Calculated properties

r2SCAN+D3(BJ) predicts that SnAl₂CdO₆ (P3̄m1) (-0.75% (0001) biaxial strain) has a mean atomic volume of 11.6 A^3/atom. LAK gives SnTe₂ (Fd3̄m) (remark: doubtful: it includes the strain energy of another functional's geometry) a ΔE_f of 0.09 eV/atom.